Computed values

transition-state theory on optB88-vdW//r2SCAN+rVV10 predicts that the reaction [S]* + Mo(NMe2)4 → NMe2* + [S]Mo(NMe2)3* (Mo(NMe2)4 = tetrakis(dimethylamido)molybdenum) at a full inhibitor layer of butanethiol (bound by BuSH → C4H9* + S* + ½ H2; 2.7 per nm²), less one molecule per cell, on clean (110) surface of tungsten (supercell area 1.48 nm², p$_{gas}$ = 10 Pa) (remark: not checked against measurements; from a constrained structure, not a true saddle; its electronic state is in doubt; the product can fall back, so it assumes a further step that takes 1 s; the top may be a constrained point on the way into the layer; with estimated vibrations) has a log10 of the net rate per site in s⁻¹ at 150 °C, ignoring competing reactions of -6.6, a log10 of the net rate per site in s⁻¹ at 250 °C, ignoring competing reactions of -8.1 and a log10 of the net rate per site in s⁻¹ at 350 °C, ignoring competing reactions of -9.6. transition-state theory on r2SCAN+rVV10 predicts that the reaction RuO4 → RuO3* + O* at a full inhibitor layer of diethyl sulfide (bound by Et2S → C4H9S* + ½ H2; 2.7 per nm²), less one molecule per cell, on clean (111) surface of copper (supercell area 1.48 nm², p$_{gas}$ = 10 Pa) (remark: not checked against measurements; the product can fall back, so it assumes a further step that takes 1 s; with estimated vibrations) has a log10 of the net rate per site in s⁻¹ at 150 °C, ignoring competing reactions of -6.5, a log10 of the net rate per site in s⁻¹ at 250 °C, ignoring competing reactions of -5.1 and a log10 of the net rate per site in s⁻¹ at 350 °C, ignoring competing reactions of -4.2.